Computed values

1. Sc2N (I4_1/amd, #141): PBEsol formation energy from the elements -1.36 eV per atom
2. Hf2PdPt5 (I4/mmm): PBEsol formation energy from the elements -1.07 eV per atom